{"compound": "amorphous Si₃N₄ film surface with NH₂ and NH site densities of 4.3 and 4.3 nm⁻², respectively", "system": "reaction N-H* + Ru(EtCp)2 → N-Ru(EtCp)* + EtCpH (Ru(EtCp)2 = bis(ethylcyclopentadienyl)ruthenium) at a full inhibitor layer of methanesulfonic acid (bound by MeSO3H + NH2* → CH3SO3* + NH3; 3.4 per nm²), A = 1.16 nm² per cell", "method": "r²SCAN+rVV10", "remark": "one patch of a glass that a learned potential made; the slab has a lower form", "transition-state Bader charge of the reacting N atom [e]": -2.10, "transition-state Bader charge of the reacting H atom [e]": 0.32, "transition-state Bader charge of the reacting Ru atom [e]": 0.84, "transition-state Bader charge of the reacting C atom [e]": -0.25}